Simulation summary

Q: What does SevenNet-0 (machine-learned potential) give for Y incorporated on the Te sublattice (Y(Te)) in γ-TeO2 (1/8 substitution)?
A: The substitution energy is -6.03 eV.

Task: estimate the AM05 result for N incorporated on the O sublattice (N(O)) (next to 2 Zr) in Pb2ZrTiO6 (space group Cm) (1/18 substitution) (remark: doubtful: it includes the strain energy of another functional's geometry).
Answer: substitution energy 5.05 eV

Task: estimate the PET-OMAD-S (machine-learned potential) result for Ti incorporated on the Y sublattice (Ti(Y)) (site 1 of 2) in Y6AsN2S2 (space group C2/m) (1/24 substitution).
Answer: substitution energy 1.36 eV

Task: estimate the vdW-DF2 result for Pt incorporated on the Ta sublattice (Pt(Ta)) in A15 Ta3Au (1/24 substitution) (remark: doubtful: it includes the strain energy of another functional's geometry).
Answer: substitution energy -0.72 eV

Task: estimate the HSE06 result for Li incorporated on the Ag sublattice (Li(Ag)) in Ca4MgAg (space group P4/mmm) (1/4 substitution).
Answer: substitution energy 0.55 eV

Task: estimate the HSE06 result for In incorporated on the Hg sublattice (In(Hg)) in AgHg2BS4 (space group Pmn2_1) (1/8 substitution) (remark: doubtful: it includes the strain energy of another functional's geometry).
Answer: substitution energy 0.32 eV

Task: estimate the PBEsol result for Pb incorporated on the Ta sublattice (Pb(Ta)) in C15 Laves phase TaV2 (1/8 substitution).
Answer: substitution energy 1.38 eV

Task: estimate the PET-MAD-S 1.6 (machine-learned potential) result for Te incorporated on the Sb sublattice (Te(Sb)) in In3GaAs2Sb2 (space group Pmm2) (1/8 substitution).
Answer: substitution energy -0.48 eV

Task: estimate the r2SCAN result for Ti incorporated on the Cr sublattice (Ti(Cr)) in Ca2CrTaO6 (space group C2/m) (1/4 substitution) (remark: not the ground state; doubtful).
Answer: substitution energy -1.63 eV

Q: What does MACE-MPA-0 (machine-learned potential) give for Co incorporated on the Ir sublattice (Co(Ir)) (site 1 of 2) in CrRuIr6 (space group P4/mmm) (1/24 substitution)?
A: The substitution energy is 0.40 eV.

Q: What does rev-vdW-DF2 give for Se substituting for N in Hf6N2O (space group P-31m) (1 in 6)?
A: The substitution energy is 3.76 eV.

Q: What does r2SCAN give for Sr incorporated on the Rh sublattice (Sr(Rh)) in Ti2Rh (space group I4/mmm) (1/9 substitution)?
A: The substitution energy is 6.34 eV.

Q: What does LDA give for S substituting for O in CuRh2O4 (space group I41/amd) (1 in 16) (remark: doubtful: it includes the strain energy of another functional's geometry)?
A: The substitution energy is 1.35 eV.

Q: What does PET-OMat-S (machine-learned potential) give for S substituting for Br (next to 1 Pd) in Cs2PdHgBr6 (space group I4/mmm) (1 in 24)?
A: The substitution energy is 1.90 eV.

Q: What does LDA give for Cd incorporated on the Zn sublattice (Cd(Zn)) in ZnReF6 (space group R-3) (1/4 substitution) (remark: doubtful: it includes the strain energy of another functional's geometry)?
A: The substitution energy is 0.75 eV.

Task: estimate the PET-OMat-S (machine-learned potential) result for Fe incorporated on the Mo sublattice (Fe(Mo)) (site 3 of 3) in TaMo3Se8 (space group Pm) (1/6 substitution) (remark: doubtful: it includes the strain energy of another functional's geometry).
Answer: substitution energy 1.55 eV

Q: What does HSE06 give for Cu incorporated on the Au sublattice (Cu(Au)) in Mg3Au (space group P6_3cm) (1/6 substitution)?
A: The substitution energy is 1.46 eV.

Task: estimate the r2SCAN result for Ta incorporated on the Mo sublattice (Ta(Mo)) in MoP (space group P3m1) (1/18 substitution).
Answer: substitution energy -0.37 eV

Q: What does SOGGA give for Br incorporated on the S sublattice (Br(S)) in TaNb4Se2S2 (space group C2/m) (1/6 substitution)?
A: The substitution energy is 2.13 eV.

Q: What does r²SCAN+rVV10 give for N substituting for C (site 1 of 3) in ZrTi5C6 (space group P-3m1) (1 in 24)?
A: The substitution energy is -2.46 eV.

Task: estimate the MACE-MPA-0 (machine-learned potential) result for Sn incorporated on the Al sublattice (Sn(Al)) in Na2Al2SSe3 (space group C2) (1/8 substitution).
Answer: substitution energy 1.84 eV

Q: What does PBEsol give for Co incorporated on the Ru sublattice (Co(Ru)) in MgRuNi2C (space group P4/mmm) (1/6 substitution)?
A: The substitution energy is -0.01 eV.

Task: estimate the PBEsol result for W incorporated on the Nb sublattice (W(Nb)) in NbMoRu6 (space group P4/mmm) (1/4 substitution).
Answer: substitution energy 0.39 eV

Task: estimate the r²SCAN+SOC result for Ga incorporated on the Au sublattice (Ga(Au)) (site 2 of 3) in Sr2Au4InSn3 (space group C222) (1/12 substitution) (remark: doubtful: it includes the strain energy of another functional's geometry).
Answer: substitution energy 0.26 eV

Task: estimate the r2SCAN result for Te incorporated on the Cl sublattice (Te(Cl)) (site 1 of 2) in FrAuCl3 (space group I4/mmm) (1/24 substitution) (remark: doubtful).
Answer: substitution energy 2.53 eV

Q: What does HSE06 give for Co incorporated on the Ni sublattice (Co(Ni)) in HfNi4Au (space group F-43m) (1/16 substitution) (remark: doubtful: the cells may be in different spin or electronic states, so their differences needn't come from the stated change)?
A: The substitution energy is -0.59 eV.

Q: What does vdW-DF give for Au incorporated on the Ni sublattice (Au(Ni)) in PdNiGe (space group P4/nmm) (1/8 substitution) (remark: doubtful: it includes the strain energy of another functional's geometry)?
A: The substitution energy is 1.45 eV.

Q: What does r²SCAN+rVV10 give for Sn incorporated on the Ga sublattice (Sn(Ga)) in InGa2AlSb4 (space group P-42m) (1/8 substitution) (remark: doubtful)?
A: The substitution energy is 1.06 eV.

Q: What does MACE-MPA-0 (machine-learned potential) give for Zn substituting for Al (site 2 of 4) in kyanite (Al2SiO5) (space group P-1) (1 in 8)?
A: The substitution energy is 5.45 eV.

Task: estimate the PBEsol result for Hf substituting for Y in Mg5La2Y (space group C2/m) (1 in 4).
Answer: substitution energy 1.07 eV

Task: estimate the r2SCAN result for Ta incorporated on the Nb sublattice (Ta(Nb)) in Hf3NbN4 (space group R-3m) (1/4 substitution).
Answer: substitution energy 0.23 eV

Q: What does HSE06 give for Nb incorporated on the Mo sublattice (Nb(Mo)) (site 2 of 4) in TiMo7 (space group P4/mmm) (1/28 substitution)?
A: The substitution energy is -0.17 eV.